First-principles data

When Cs2TlCl3 [Immm] is calculated with HSE06 hybrid DFT, the ρ is 3.952 g/cm^3, the average distance from each atom to its closest neighbor is 3.365 angstrom, the lattice constant a is 4.835 angstrom, the length of lattice vector b is 6.885 angstrom, the unit-cell edge length c is 14.55 angstrom and the mean Cl-site bond distance (CN = 6) is 3.433 angstrom. We ran r²SCAN+D3(BJ) on YZnPTe [R-3m] and found that its volume is 25 Å³/atom. When Sb$_2$S$_7$ [P-1] is calculated with HSE06+D3(BJ), the computed band gap E$_g$ is 1.9 eV. When Mg$_3$Pb$_4$S$_7$ [R-3m] (at 3 GPa) is calculated with DFT (PBEsol), the D(E) averaged from about 0.4 eV below to about 0.4 eV above E$_F$ is 0.056 states/eV per atom. We ran PBEsol+D3 on C$_{25}$H$_{23}$NS [C2] (remark: doubtful) and found that its reciprocal of the direction-averaged inverse hole effective mass is 4.767 m0. When Ta$_3$AgAu$_2$Zn$_6$ [Cmmm] is calculated with PET-OMat-S (machine-learned potential), the bulk modulus is 128 GPa. When rock-salt ZnO [Fm-3m] (-1% uniaxial strain along [111]) is calculated with TASK, the electron band mass is 0.25 m0. Experiment gives unstrained ZnO (hexagonal, P63mc) an electron mass of 0.27 m_e (300 K). We ran N12 on C6H6Br2N2O [P-1] (remark: doubtful: it includes the strain energy of another functional's geometry) and found that its ΔE$_f$ is -0.2 eV per atom. We ran HSE06 hybrid DFT on B$_4$P$_3$Bi [Amm2] and found that its computed E$_g$ (direct) is 0.782 eV. When ScPd$_8$ [I4/mmm] is calculated with HSE06 hybrid DFT, the ΔE$_f$ is -0.5 eV per atom. We ran MACE-MPA-0 (machine-learned potential) on CuPt$_4$Ag$_3$ [P3m1] and found that its bulk modulus is 150 GPa. When TaZn$_7$ [Fm-3m] (+1.5% uniaxial strain along [111]) is calculated with DFT (PBEsol), the D(E) averaged from about 0.2 eV below to about 0.2 eV above E$_F$ is 0.284 states/eV per atom and the uniaxial stress (+ tensile, − compressive) is 2.340 GPa.